DFT results

At the PET-OMat-S (machine-learned potential) level, La2InTe in P4/mmm shows an elastic tensor component C11 of 60.39 GPa, an elastic tensor component C12 of 65.11 GPa, an elastic tensor component C13 of 10.95 GPa, an elastic tensor component C33 of 110.5 GPa and an elastic tensor component C44 of 7.86 GPa.
According to rev-vdW-DF2, CsRb2KH4 in P4/mmm has a max. Γ phonon freq. (computed cell) of 666.7 cm⁻¹.
According to PBEsol, Fr2TlInI3Br in Pm has a formation energy of -1.15 eV/atom.
According to LDA, TeSe3O8 in Pm has a calculated VBM–CBM gap of 3.41 eV.
As measured, ZnP2 (phase not stated) has a formation enthalpy of -101.7 kJ/mol (298 K). According to PBEsol, ZnP2 in P63/mmc has a formation energy of 0.06 eV/atom.
At the TM level, LaAuO2 in R-3m (at a pressure of 12 GPa) shows a calculated VBM–CBM gap of 2.42 eV.
At the r2SCAN level, AuCoTe2 in P63/mmc (remark: without LO-TO splitting) shows a highest-frequency Γ mode without LO–TO splitting of 264 cm⁻¹.
According to LDA, ClF in P21/c (remark: doubtful: it relaxed to a cell whose proportions differ from the given one's by over 8%; without LO-TO splitting) has a highest-frequency Γ mode without LO–TO splitting of 644 cm⁻¹.